First-principles data

Task: estimate the MACE-MPA-0 (machine-learned potential) result for Cu2SiSeTe2 (#36).
Answer: K0 48 GPa

Q: What does MACE-MPA-0+D3(BJ) (machine-learned potential) give for CsKCdPb (#40)?
A: The K0 is 12 GPa.

Q: What does MACE-MPA-0 (machine-learned potential) give for CoCu3Al4 (#123)?
A: The K0 is 136 GPa.

Task: estimate the MACE-MPA-0 (machine-learned potential) result for Fe4CoGa (Cm).
Answer: K0 185 GPa

Q: What does Stillinger-Weber (force field) give for Hg2Zn3S5 (Imm2)?
A: The K0 is 77 GPa.

Task: estimate the EAM (force field) result for ordered W0.5Mo0.5Pd2 (#123).
Answer: K0 144 GPa

Task: estimate the MACE-MPA-0 (machine-learned potential) result for Pd13Ni2 (#2).
Answer: K0 150 GPa

Q: What does r2SCAN meta-GGA give for YSc2GaO (#63)?
A: The K0 is 94 GPa.

Q: What does DFT (PBEsol) give for La4Zn4Si3Ge (C2)?
A: The K0 is 82 GPa.

Task: estimate the MACE-MPA-0+D3(BJ) (machine-learned potential) result for ordered Sn0.25Ge0.5Si0.25Te1.25S0.75 (#1).
Answer: K0 28 GPa

Q: What does DFT (PBEsol) give for CaMg5Ag2 (#71)?
A: The K0 is 40 GPa.

Task: estimate the DFT (PBEsol) result for perovskite rubidium copper trifluoride (#140).
Answer: K0 41 GPa

Task: estimate the MACE-MPA-0 (machine-learned potential) result for Cs2CdPbO4 (#10).
Answer: K0 69 GPa

Task: estimate the PET-OMat-S (machine-learned potential) result for Al2GeTe (#122).
Answer: K0 47 GPa

Q: What does DFT (PBEsol) give for MnIrCoAl (F-43m)?
A: The K0 is 231 GPa.

Q: What does SevenNet-l3i5 (machine-learned potential) give for ordered AgSnSi1.5Ge0.5Te4 (#12)?
A: The K0 is 43 GPa.